Computed values

Task: estimate the r²SCAN on HSE06 geometries result for interstitial carbon neighboring vanadium replacing silicon in 4H-silicon carbide (4H polytype, charge +2, spin 1/2, on the quasi-cubic site of Si, about Cs symmetry, nucleus: V with 5 C at 1.78 to 2.13 Å and 3 Si at 2.47 to 2.56 Å, part of the defect and with the most spin) (remark: transition-metal guests' couplings missed their lab check; the orbital term is left out, and may be large).
Answer: axial ⁵¹V hyperfine coupling b (A∥ = a + 2b) -30.4 MHz